DFT results

- cubic potassium sulfide (space group Fm-3m), uniaxially strained by +3% along [111]: PBEsol cell parameter a 7.375 Å, crystal density 1.827 g cm⁻³, mean nearest-neighbor separation 3.174 Å, minimum distance from S to its nearest neighbors 3.174 Å, distance from sulfur to the furthest atom in its first coordination sphere 3.253 Å, mean ε_trans -0.882 % [observed: unstrained K2S (Fm-3m): density = 1.74 g/cm³; unstrained K2S (fluorite, Fm-3m): a = 7.39 Å (X-ray diffraction)]